Simulation summary

[rev-vdW-DF2 + harmonic transition-state theory] outward migration of hydrogen at Ru(101̄1), adsorbed H at 10.6 nm⁻² (7/cell), least-bound atom only, rest left on the surface, outward from its best site 2.15–4.3 Å into the slab to its best site in the top 2.15 Å, tunnelling omitted (remark: not checked against measurements): log₁₀ k (T = 200 °C, k in s⁻¹) = 3.7, log₁₀ k (T = 300 °C, k in s⁻¹) = 5.4, log₁₀ k (T = 400 °C, k in s⁻¹) = 6.5
[BEEF-vdW + harmonic transition-state theory on rescaled rev-vdW-DF2 geometries and vibrations] outward diffusion of H at the Pd(111) surface, the most weakly bound atom of an adsorbed layer of 15.1 H atoms/nm² (9 per cell), with the others left on the surface, from its most stable site 2.15 to 4.3 Å deep to that up to 2.15 Å deep, no tunneling (remark: not checked against measurements): log₁₀ k (T = 200 °C, k in s⁻¹) = 10.0, log₁₀ k (T = 300 °C, k in s⁻¹) = 10.3, log₁₀ k (T = 400 °C, k in s⁻¹) = 10.6
[rev-vdW-DF2 + harmonic transition-state theory] inward hopping of B at the Mo (111) facet, B areal density 1.9 nm⁻², initial state: most stable surface site, final state: most stable subsurface site no deeper than 2.15 Å (remark: not checked against measurements; a whole plane shifted sideways, so it may depend on the slab's size): log₁₀ k (T = 200 °C, k in s⁻¹) = -13.2, log₁₀ k (T = 300 °C, k in s⁻¹) = -8.9, log₁₀ k (T = 400 °C, k in s⁻¹) = -5.8
[BEEF-vdW + harmonic transition-state theory on rescaled rev-vdW-DF2 geometries and vibrations] inward diffusion of O at the Ni-terminated δ-Ni2Si(100) surface, axes b < a < c, the most weakly bound atom of an adsorbed layer of 9.6 O atoms/nm² (5 per cell), with the others left on the surface, from its most stable site on the surface to that up to 2.15 Å deep (remark: not checked against measurements; metastable, as a structure with another adatom moved lies lower; magnetic, but relaxed without spin; the highest saddle may be that of a move along the surface; the saddle leads to a state with another adatom moved): log₁₀ k (T = 200 °C, k in s⁻¹) = 5.0, log₁₀ k (T = 300 °C, k in s⁻¹) = 6.5, log₁₀ k (T = 400 °C, k in s⁻¹) = 7.5
[r2SCAN+rVV10 + harmonic transition-state theory on rescaled rev-vdW-DF2 geometries and vibrations] H diffusing inward at the Si-terminated MnP-type RhSi(011) surface, axes b < a < c, the most weakly bound atom of an adsorbed layer of 10.1 H atoms/nm² (8 per cell), with the others left on the surface, from its most stable site on the surface to that up to 2.15 Å deep, no tunneling (remark: not checked against measurements): log₁₀ k (T = 200 °C, k in s⁻¹) = 0.8, log₁₀ k (T = 300 °C, k in s⁻¹) = 2.9, log₁₀ k (T = 400 °C, k in s⁻¹) = 4.4
[r2SCAN+rVV10 + harmonic transition-state theory on rescaled rev-vdW-DF2 geometries and vibrations] outward migration of nitrogen at Rh(100), 6 N* per cell, areal density 10.4 nm⁻², weakest-binding N emerging from its minimum-energy site ≤ 2.15 Å deep to its minimum-energy surface site, other N* staying adsorbed (remark: not checked against measurements; a whole plane shifted sideways, so it may depend on the slab's size; metastable, as a structure with one of the layer's atoms under the surface lies lower; a lower route may have been missed): log₁₀ k (T = 200 °C, k in s⁻¹) = 8.2, log₁₀ k (T = 300 °C, k in s⁻¹) = 9.0, log₁₀ k (T = 400 °C, k in s⁻¹) = 9.7
[rev-vdW-DF2 + harmonic transition-state theory] out-diffusion of C at the ferromagnetically ordered Co(0001) surface, carbon at 2.1 atoms/nm², resurfacing from the most favorable site at most 2.15 Å deep to the most favorable surface site (remark: this method missed its lab check): log₁₀ k (T = 200 °C, k in s⁻¹) = 1.4, log₁₀ k (T = 300 °C, k in s⁻¹) = 3.5, log₁₀ k (T = 400 °C, k in s⁻¹) = 4.9
[transition-state theory on r2SCAN+rVV10] amorphous HfSiO4, reaction Si-O + CH3OH → Si-OCH3 + H-O of one molecule with one Si-O bond, at one 1.66 Å bond picked as typical, with the attacked Si bonded to 4 O, and the leaving O to 1 Si and 2 Hf at angles of 100° and 101° to the bond (remark: not checked against measurements; a learned potential made the glass; other bonds change too; may be several orders of magnitude too high; the search is unsure in glasses with a metal; the highest of 2 saddles; includes the molecule's move from another atom, where it may react more easily; a higher saddle may lie on the way; no tunnelling or back reaction): log10 of the first-order rate constant in s⁻¹ at 25 °C for a molecule adjacent to the bond = -21.1
[transition-state theory on r2SCAN+rVV10] glassy MgSiO₃, reaction Si-O + H2 → Si-H + H-O of one molecule with one Si-O bond, one scissile bond of 1.62 Å chosen for a low-energy product, 4 O around the attacked Si, 1 Si and 2 Mg around the leaving O at 91° and 170° to the scissile bond (remark: not checked against measurements; a learned potential made the glass; other bonds change too; the search is unsure in glasses with a metal; includes the molecule's move from another atom, where it may react more easily; no tunnelling or back reaction): log10 of the first-order rate constant in s⁻¹ at 400 °C for a molecule adjacent to the bond = -1.5, log10 of the first-order rate constant in s⁻¹ at 900 °C for a molecule adjacent to the bond = 4.6
[transition-state theory on r2SCAN+rVV10] glassy La₂Si₂O₇, reaction La-O + CH3OH → La-OCH3 + H-O of one molecule with one La-O bond, at one 2.16 Å bond selected for low transition-state and product energies, attacked La coordinated by 6 O, leaving O by 3 La, La–O–La angles of 127° and 138° to the breaking bond (remark: not checked against measurements; a learned potential made the glass; other bonds change too; may be several orders of magnitude too high; the search is unsure in glasses with a metal; the attacked bond doesn't fully break; the starting state may be no true minimum; no tunnelling or back reaction): log10 of the first-order rate constant in s⁻¹ at 25 °C for a molecule adjacent to the bond = 0.9
[BEEF-vdW + harmonic transition-state theory on rescaled rev-vdW-DF2 geometries and vibrations] P diffusing inward at the Si-terminated hexagonal MoSi₂(101̄1) surface, P areal density 1.4 nm⁻², initial state: most stable surface site, final state: most stable subsurface site no deeper than 2.15 Å (remark: not checked against measurements; the saddle leads to a state with a displaced host atom): log₁₀ k (T = 200 °C, k in s⁻¹) = -36.8, log₁₀ k (T = 300 °C, k in s⁻¹) = -28.2, log₁₀ k (T = 400 °C, k in s⁻¹) = -22.1
[BEEF-vdW + harmonic transition-state theory on rescaled rev-vdW-DF2 geometries and vibrations] H out-diffusion at the Al/Ru-terminated RuAl(110) surface, H at 1.3 at./nm², from its strongest binding site 2.15 to 4.3 Å under the surface to its strongest up to 2.15 Å under it, uncorrected for tunneling (remark: not checked against measurements): log₁₀ k (T = 200 °C, k in s⁻¹) = 11.4, log₁₀ k (T = 300 °C, k in s⁻¹) = 11.7, log₁₀ k (T = 400 °C, k in s⁻¹) = 12.0
[rev-vdW-DF2 + harmonic transition-state theory] H penetration into TiSi(210) (Si/Ti termination), axes b < c < a, the most weakly bound atom of an adsorbed layer of 10.3 H atoms/nm² (10 per cell), with the others left on the surface, from its most stable site up to 2.15 Å deep to that 2.15 to 4.3 Å deep, no tunneling (remark: not checked against measurements; the saddle leads to a state with another adatom moved): log₁₀ k (T = 200 °C, k in s⁻¹) = 3.4, log₁₀ k (T = 300 °C, k in s⁻¹) = 5.2, log₁₀ k (T = 400 °C, k in s⁻¹) = 6.4
[rev-vdW-DF2 + harmonic transition-state theory] H out-diffusion at the Si/Ti-terminated Ti₅Si₃(0001) surface, from the preferred subsurface site in the top 2.15 Å to the preferred adsorption site, at 2.1 H atoms per nm², without tunneling (remark: not checked against measurements): log₁₀ k (T = 200 °C, k in s⁻¹) = 12.6, log₁₀ k (T = 300 °C, k in s⁻¹) = 12.7, log₁₀ k (T = 400 °C, k in s⁻¹) = 12.7
[transition-state theory on r2SCAN+rVV10] glassy Na₂Si₂O₅, reaction Si-O + HF → Si-F + H-O of one molecule with one Si-O bond, one bond chosen as representative, 1.61 Å long, coordination 4 O at the attacked Si and 2 Si at the leaving O, angle at that O 162° (remark: not checked against measurements; a learned potential made the glass; other bonds change too; the search is unsure in glasses with a metal; includes the molecule's move from another atom, where it may react more easily; leaves out any barrier to the bond's final parting; a higher saddle may lie on the way; no tunnelling or back reaction): log10 of the first-order rate constant in s⁻¹ at 400 °C for a molecule adjacent to the bond = 5.4, log10 of the first-order rate constant in s⁻¹ at 900 °C for a molecule adjacent to the bond = 8.4
[transition-state theory on r2SCAN+rVV10] glassy As₂Se₃, reaction Se-Se + HF → Se-F + H-Se of one molecule with one Se-Se bond, d(Se–Se) = 2.33 Å for a single typical bond, attacked Se: 1 Se, 1 As, leaving Se: 1 Se, 1 As, 103° to the bond (remark: not checked against measurements; a learned potential made the glass; may be several orders of magnitude too high; the highest of 2 saddles; no tunnelling or back reaction): log10 of the first-order rate constant in s⁻¹ at 25 °C for a molecule adjacent to the bond = -26.3, log₁₀ k_eff (effective rate per bond in s⁻¹, equilibrium with 1 bar gas, 25 °C) = -26.3
[BEEF-vdW + harmonic transition-state theory on rescaled rev-vdW-DF2 geometries and vibrations] O diffusion into the Si-terminated ZrSi₂(021) surface, axes c < a < b, the most weakly bound atom of an adsorbed layer of 9.8 O atoms/nm² (6 per cell), with the others left on the surface, from its most stable site up to 2.58 Å deep to that 2.58 to 5.16 Å deep (remark: not checked against measurements; metastable, as a structure with a displaced host atom lies lower): log₁₀ k (T = 200 °C, k in s⁻¹) = -14.7, log₁₀ k (T = 300 °C, k in s⁻¹) = -9.9, log₁₀ k (T = 400 °C, k in s⁻¹) = -6.5
[RPBE + harmonic transition-state theory on rescaled rev-vdW-DF2 geometries and vibrations] inward diffusion of Cl at the Co/Si-terminated CoSi2(110) surface, 1.2 Cl atoms/nm², from its most stable site on the surface to that up to 2.15 Å deep (remark: not checked against measurements; a lower route may have been missed; the saddle leads to a state with a displaced host atom): log₁₀ k (T = 200 °C, k in s⁻¹) = -56.6, log₁₀ k (T = 300 °C, k in s⁻¹) = -44.6, log₁₀ k (T = 400 °C, k in s⁻¹) = -36.1
[transition-state theory on r2SCAN+rVV10] glassy CaMgSi₂O₆, reaction Si-O + NH3 → Si-NH2 + H-O of one molecule with one Si-O bond, at one 1.6 Å bond picked as typical, with the attacked Si bonded to 4 O, and the leaving O to 1 Si, 1 Mg and 1 Ca at angles of 118° and 144° to the bond (remark: not checked against measurements; a learned potential made the glass; other bonds change too; may be several orders of magnitude too high; the search is unsure in glasses with a metal; includes the molecule's move from another atom, where it may react more easily; leaves out any barrier to the bond's final parting; no tunnelling or back reaction): log10 of the first-order rate constant in s⁻¹ at 25 °C for a molecule adjacent to the bond = -10.6
[RPBE + harmonic transition-state theory on rescaled rev-vdW-DF2 geometries and vibrations] outward diffusion of H at the ferromagnetic Ni(111) surface, the most weakly bound atom of an adsorbed layer of 10.5 H atoms/nm² (5 per cell), with the others left on the surface, from its most stable site up to 2.15 Å deep to that on the surface, no tunneling (remark: not checked against measurements): log₁₀ k (T = 200 °C, k in s⁻¹) = 10.0, log₁₀ k (T = 300 °C, k in s⁻¹) = 10.5, log₁₀ k (T = 400 °C, k in s⁻¹) = 10.9
[transition-state theory on r2SCAN+rVV10] bridged organosilica glass (SiCOH) with 25% CH₂ and 75% O bridges (simulated as Si₃₂C₁₆O₄₈H₃₂), reaction Si-O + H2S → Si-SH + H-O of one molecule with one Si-O bond, for one 1.64 Å Si–O bond selected for low transition-state energy, attacked Si coordinated by 3 O and 1 C, leaving O by 2 Si, Si–O–Si angle 135° (remark: not checked against measurements; the glass is a bond-switching model; may be several orders of magnitude too high; rough, as the saddle's unstable mode wasn't resolved; no tunnelling or back reaction): log10 of the first-order rate constant in s⁻¹ at 25 °C for a molecule adjacent to the bond = -15.8, log₁₀ k_eff (effective rate per bond in s⁻¹, equilibrium with 1 bar gas, 25 °C) = -21.2
[transition-state theory on r2SCAN+rVV10] glassy GeSe, reaction Ge-Ge + HF → Ge-F + H-Ge of one molecule with one Ge-Ge bond, at one 2.5 Å bond picked for a low product, with the attacked Ge bonded to 3 Se and 1 Ge, and the leaving Ge to 4 Ge at angles of 82°, 107° and 112° to the bond (remark: not checked against measurements; a learned potential made the glass; may be several orders of magnitude too high; no tunnelling or back reaction): log10 of the first-order rate constant in s⁻¹ at 25 °C for a molecule adjacent to the bond = -5.1, log₁₀ k_eff (effective rate per bond in s⁻¹, equilibrium with 1 bar gas, 25 °C) = -13.5